Computed values

DFT (r2SCAN) predicts that monoclinic Y$_{2}$TeSeF$_{2}$ (C2/m, No. 12) has a mean electronic dielectric constant ε$_{∞}$ of 5.765 and an isotropically averaged refractive index n(λ → ∞) of 2.401.

DFT-PBEsol predicts that cubic AuPtScMg (F$\bar{4}$3m, No. 216) has a bulk modulus B$_{0}$ of 125 GPa.

DFT (r2SCAN) gives monoclinic InPdSr (C2/m, No. 12) a total EPC strength λ of 0.419 and an electron mean free path at room temperature of 6.415 nm.

HISS predicts that trigonal WTaSi$_{2}$C$_{4}$ (P3m1, No. 156) has an electronic DOS in a window of about ±0.2 eV centered on the Fermi energy of 0.216 states/eV per atom.